Task: estimate the r2SCAN+rVV10 result for ZnEt2 adsorbed on a free monolayer of MoS2, with one top S in 16 missing (molecular adsorption, coverage 0.72 nm⁻²).
Answer: shortest nonbonded Zn···S distance between adsorbate Zn and surface S 3.16 Å and largest Zn-C bond length change, adsorbed minus free molecule 0.012 Å

Task: estimate the r2SCAN+rVV10 result for ZnEt2 adsorbed on a free monolayer of WS2 (molecular adsorption, coverage 0.72 nm⁻²).
Answer: shortest nonbonded Zn···S distance between adsorbate Zn and surface S 3.59 Å